First-principles data

At the r²SCAN+U level, monoclinic perovskite bismuth manganese trioxide [C2/c, no. 15] shows a specific heat capacity at constant volume c_V (T = 298 K) of 0.328 J/g·K.
According to r2SCAN, SrLa2SnO6 [R-3, no. 148] (T = 300 K) has a lattice thermal conductivity of 3.1 W/(m K), a monoisotopic lattice thermal conductivity of 3.2 W/(m K), a lattice thermal conductivity of a polycrystal with 100 nm grains of 2.2 W/(m K), a lattice thermal diffusivity α_L of 1.4 mm²/s, a constant-volume volumetric heat capacity ρc_v of 2.21 MJ/(m³ K) and a heat-capacity-weighted anharmonic linewidth-to-frequency ratio in percent of 4.9.
According to r2SCAN, Zn2SiSe4 [I-42m, no. 121] has a largest ω_LO among the polar modes of 440 cm⁻¹.
At the r²SCAN+U level, Ca3V2O7 [Cm] shows an E_above_hull of 13 meV per atom and a volumetric mass density of 4.00 g/cm^3.
At the r²SCAN+rVV10 level, BaAg2GeSe3S [P1, no. 1] (remark: without LO-TO splitting) shows a highest-frequency Γ mode without LO–TO splitting of 373 cm⁻¹.
According to r²SCAN+U, NaCrGe2O6 [C2/c, no. 15] has a net spin moment of 0.30 μB/atom.
At the r²SCAN+U and HSE06 level, AgMn3(H2AsO4)(AsO4)2 [C2/c] shows a largest ω_LO among the polar modes of 2109 cm⁻¹.
According to r2SCAN, Ba3Tb2O5Cl2 [I4/mmm] (remark: has imaginary modes) has an electronic dielectric constant of 3.64, a refractive index of 1.91, a linear birefringence of 0.024, a R (below E_g) of 0.098, an optical polarizability of 27.6 Å³ per formula unit and a largest ω_LO among the polar modes of 720 cm⁻¹.
At the r2SCAN level, Ba3CaSb2O9 [C2/c, no. 15] shows a maximum phonon wavenumber of 765 cm⁻¹, an average phonon frequency of 303 cm⁻¹, a Debye temperature from the mean phonon frequency of 581 K, a largest gap in the phonon spectrum of 63 cm⁻¹, a zero-point vibrational energy of 56.3 meV per atom and a specific heat capacity at constant volume c_V (T = 298 K) of 0.361 J/g·K.
At the r2SCAN level, InGaF4 [Cmcm, no. 63] shows a Raman shift of the strongest line of 51 cm⁻¹, a Raman peak area percent (strongest line) of 64, a Raman efficiency dS/dΩ of the most intense line of 230 ×10⁻⁹ per cm per sr, a total Raman scattering efficiency of 350 ×10⁻⁹ per cm per sr and a mean ε_∞ of 3.03.
At the r2SCAN level, BaGa2O3S [Imm2, no. 44] shows a V/N of 17.5 A^3/atom.
At the r2SCAN level, Na2U2SiO8F2 [I41/amd] shows a vibrational free energy at 50 K of 64 meV per atom, a vibrational free energy at 100 K of 61 meV per atom, a vibrational free energy at 200 K of 48 meV per atom, a vibrational free energy at 298 K of 27 meV per atom, a vibrational free energy at 600 K of -73 meV per atom and a vibrational free energy at 1000 K of -262 meV per atom.
At the r²SCAN+rVV10 level, Sr2ScGaSe5 [Cmc21] (at 300 K) shows a single-grain lattice thermal conductivity κ_l (a axis, 100 nm grain) of 3.0 W/(m K), a lattice thermal conductivity κ_L of an individual 100 nm crystallite along the b axis of 0.77 W/(m K) and a lattice contribution to the thermal conductivity along c within one grain of size 100 nm of 1.1 W/(m K).
According to r2SCAN, Nd2AlO3N [I4mm, no. 107] (remark: 4f levels left out) has a calculated electronic band gap of 1.39 eV.
According to r2SCAN, Cs4PaO2(CO3)3 [C2/c] (remark: without LO-TO splitting) has a highest-frequency Γ mode without LO–TO splitting of 1515 cm⁻¹.
According to r²SCAN + spin-orbit coupling, MgGe2Se3 [Immm, no. 71] (remark: The undoped crystal's own electrons and holes change the coefficient by 10 μV/K or more up to 10¹⁹ per cm³ at 900 K, and the second set's often at heavier doping and lower temperature too. Those values hang on the gap, and on giving electrons and holes the same relaxation time. r2SCAN usually makes a gap too narrow. HSE06 gives these bands a gap of 0.88 eV) has an intrinsic S at T = 600 K (DOS scattering model) of 368 uV/K and an intrinsic S at T = 900 K (DOS scattering model) of 284 uV/K.